formula	symmetry	theory	ΔE_f [eV/atom]
Ni2SeI	Pmmn	r²SCAN+rVV10	-0.15
Cs2CuF4	Cmce	r2SCAN	-2.55
BaAl2Se2S2	Cccm	HSE06	-1.58
Ba2BC2N2(CN)	P2_1/m	r2SCAN	-0.48